Simulation summary

According to r2SCAN+D3, H3ISi (P21/c, no. 14) has a net magnetic moment μ of 0.0 Bohr magnetons per atom. At the r²SCAN level, CsNaSn2 (C2/c) shows a net magnetic moment μ of 0.0 Bohr magnetons per atom. At the r2SCAN+rVV10 level, MgAl2SbSe4 (P-3m1) shows a net magnetic moment μ of 0.0 Bohr magnetons per atom. At the r²SCAN level, wolframite-type FeVO4 (P2/c) shows a net magnetic moment μ of 0.0 Bohr magnetons per atom. At the r²SCAN level, the sodium tungsten nitride Na3WN3 (Aem2, no. 39) shows a net magnetic moment μ of 0.0 Bohr magnetons per atom. According to r2SCAN+rVV10, the potassium technetium fluoride KTcF4 (P21/c, no. 14) has a net magnetic moment μ of 0.0 Bohr magnetons per atom. At the r2SCAN+rVV10 level, ordered In0.5Al0.5F2 (P-421m, no. 113) shows a net magnetic moment μ of 0.0 Bohr magnetons per atom. At the r2SCAN+rVV10 level, the lead magnesium bromide PbMgBr4 (P2/c, no. 13) shows a net magnetic moment μ of 0.0 Bohr magnetons per atom. At the r²SCAN level, the cesium palladium fluoride Cs2PdF5 (P4/mmm, no. 123) shows a net magnetic moment μ of 0.0 Bohr magnetons per atom. According to r²SCAN, Li3IrO4 (C2/m) has a net magnetic moment μ of 0.0 Bohr magnetons per atom. At the optB86b-vdW level, AsGe (P63/mmc, no. 194) shows a net magnetic moment μ of 0.0 Bohr magnetons per atom. According to GGA-PBE, SiTe (R3m, no. 160) has a net magnetic moment μ of 0.0 Bohr magnetons per atom. According to r2SCAN+U, Mg4Ni2O8Si (I4/mmm, no. 139) has a net magnetic moment μ of 0.0 Bohr magnetons per atom. At the r2SCAN+D4 level, ordered NbI2.25Cl0.75 (P1, no. 1) shows a net magnetic moment μ of 0.0 Bohr magnetons per atom. At the r2SCAN+rVV10 level, CaCuScTe3 (Cmcm) shows a net magnetic moment μ of 0.0 Bohr magnetons per atom. According to r²SCAN, the Co-Ni-Pt compound Co5NiPt2 (Amm2, no. 38) has a net magnetic moment μ of 1.4 Bohr magnetons per atom. At the GGA-PBE level, the yttrium copper sulfide YCu5S4 (C2/c, no. 15) shows a net magnetic moment μ of 0.0 Bohr magnetons per atom. According to r²SCAN, A15 IrTi3 has a net magnetic moment μ of 0.1 Bohr magnetons per atom. According to r2SCAN+rVV10, the rubidium potassium lutetium bromide Rb2KLuBr6 (P21/c, no. 14) has a net magnetic moment μ of 0.0 Bohr magnetons per atom. At the HSE level, Ba2Br2O4Pd3 (I4/mmm, no. 139) shows a net magnetic moment μ of 0.0 Bohr magnetons per atom. According to r²SCAN, the magnesium tantalum hydride MgTa4H6 (P-1, no. 2) has a net magnetic moment μ of 0.0 Bohr magnetons per atom. According to r²SCAN, Ti2SbN (P63/mmc) has a net magnetic moment μ of 0.0 Bohr magnetons per atom. At the r²SCAN level, the Gd-Ag-Zn-In compound Gd4Ag15ZnIn4 (R3m, no. 160) (remark: the magnetic order is undecided) shows a net magnetic moment μ of 1.2 Bohr magnetons per atom. According to r²SCAN, the Ti-Fe-Co-Sn compound TiFeCoSn (R-3m, no. 166) has a net magnetic moment μ of 0.0 Bohr magnetons per atom. According to r²SCAN, AsEuGeIr2 (P4/nmm, no. 129) has a net magnetic moment μ of 0.0 Bohr magnetons per atom. At the r2SCAN+rVV10 level, BrCl2CsHg (P4/mbm, no. 127) shows a net magnetic moment μ of 0.0 Bohr magnetons per atom. According to HSEsol, the thallium indium chloride TlInCl4 (P2/c, no. 13) has a net magnetic moment μ of 0.0 Bohr magnetons per atom. According to GGA-PBE, the Gd-Mg-Ag compound Gd3Mg4Ag2 (P-6, no. 174) has a net magnetic moment μ of 2.6 Bohr magnetons per atom. According to GGA-PBE, Sr3Fe2O4Cl2 (I4/mmm) has a net magnetic moment μ of 0.0 Bohr magnetons per atom. At the r2SCAN+rVV10 level, the silver rhodium fluoride AgRhF4 (P-421m, no. 113) shows a net magnetic moment μ of 0.0 Bohr magnetons per atom. According to r2SCAN+rVV10, the cesium tantalum iodide CsTaI6 (R-3m, no. 166) has a net magnetic moment μ of 0.0 Bohr magnetons per atom. According to r²SCAN, the Zr-Co-In compound Zr4Co2In5 (P2/m, no. 10) has a net magnetic moment μ of 0.0 Bohr magnetons per atom.